DFT results

| crystal | space group | case | functional | remark | result |
|---|---|---|---|---|---|
| Zr2Ti2C3 | C2/m | (001) surface, 15.8 Å film | DFT-HSE06 | doubtful: it includes the strain energy of another functional's geometry | surface energy 2.2 J/m² |
| HfTiAu8Zn6 | Cmmm | - | SCAN | - | density of states within about 0.4 eV of the Fermi level 0.423 states/eV per atom |
| TiPSe | - | (001)-oriented film, thickness t ≈ 12 Å (ordered-cell indices) | SOGGA | - | work function 4.9 eV |
| Pd2O3 | Cmmm | neutral Pd_i, calculated in a cell of 30 atoms | optB88-vdW | doubtful: the cells may differ in a second way, such as a distortion that only some of them made, so their differences needn't come from the stated change | density of states within about 0.4 eV of the Fermi level 0.396 states/eV per atom |